First-principles data

Within rev-vdW-DF2, SiH3CH3 adsorbed on the Si-terminated CoSi2(111) surface pre-covered by 9.9 Cl nm⁻² (supercell area of 1.12 nm²) (remark: the surface itself rearranges; the layer has a lower arrangement that the search missed; may include a further rebuilding of the surface) is found to have a C-H bond length of the adsorbed species of 1.10 Å, a C-Si bond length of the adsorbed species of 1.88 Å and a longest Si–H bond in the adsorbed species of 1.50 Å.